Interstitial H (charge +1; 1.2 Å into the amorphous SiO2 from the interface; nearest its centre are H at 0.0 Å, O at 1.0 Å and Si at 2.3 Å) in a stack of SiO2/Si(111) interface was studied in PBEsol on HSE06 geometries (remark: atoms' shifts narrowly missed their lab check; one small model of the interface; a lower structure may be missing), where its initial-state contribution to the defect-induced O 1s binding-energy shift of an atom 1.0 Å from the defect's center equals 3.03 eV, its initial-state contribution to the defect-induced Si 2p binding-energy shift of an atom 2.3 Å from the defect's center equals 1.39 eV, its initial-state contribution to the defect-induced Si 2p binding-energy shift of an atom 2.4 Å from the defect's center equals 0.96 eV, its initial-state O 1s core-level shift (CLS) in binding energy due to the defect for a single atom at 2.4 Å from its centre (lower in value of 2 inequivalent sites there) equals 0.70 eV, its defect-induced O 1s BE shift without final-state effects (one atom 2.4 Å from the defect center, higher signed value of the 2 site types there) equals 1.10 eV and its initial-state contribution to the defect-induced Si 2p binding-energy shift of an atom 3.0 Å from the defect's center equals 0.52 eV.